Simulation summary

ZnMnF5 [C2/c] / r2SCAN+U / average volume per atom: 12.6 Å³/atom
Rh4Pt4In [I4/mmm] / r2SCAN / K: 241 GPa
CuAgZnGa [P4mm] / r2SCAN / Re(ε) at 633 nm: -22 / imaginary dielectric function ε2(633 nm): 25
RbNaInF5 [C2/c] / r2SCAN / formation energy from the elements: -2.93 eV per atom